DFT results

1. ZrAg5 (P4/mmm), (110) surface, 6.2 Å film: r2SCAN+SOC density of states within about 0.2 eV of the Fermi energy 0.484 states/eV per atom
2. BaAgSi, (112̄0)-cut slab, ~11 Å thick, indexed on the ordered crystal's axes, outermost Ag replaced by Zn: r²SCAN density of states within about 0.2 eV of the Fermi energy 0.595 states/eV per atom
3. (010)-oriented YScGe₂ surface (Pmc2₁, orthorhombic), film thickness 16.7 Å: r2SCAN+D3(BJ)-ATM density of states within about 0.2 eV of the Fermi energy 0.584 states/eV per atom
4. LaYGa2Al2 (P-3m1): OFR2 density of states within about 0.2 eV of the Fermi energy 0.501 states/eV per atom
5. (100)-oriented LaCu₂GaGe surface (P4/nmm, tetragonal), film thickness 6.3 Å: r²SCAN (remark: doubtful) density of states within about 0.2 eV of the Fermi energy 0.571 states/eV per atom
6. (101̄0)-oriented MgNi₂In surface (P6₃/mmc, hexagonal), film thickness 7.4 Å: r²SCAN (remark: doubtful) density of states within about 0.2 eV of the Fermi energy 0.666 states/eV per atom
7. (100)-oriented SrAu₂Zn₂ surface (I4/mmm, tetragonal), film thickness 6.3 Å: HSE (remark: doubtful) density of states within about 0.2 eV of the Fermi energy 0.339 states/eV per atom
8. (110)-oriented Mn₄FeNi₅ surface (C2/m, monoclinic), film thickness 7.7 Å: HSE density of states within about 0.2 eV of the Fermi energy 0.144 states/eV per atom, spin polarization P close to the Fermi level 61.98 %, largest single-site spin moment (m_max) 4.204 Bohr magnetons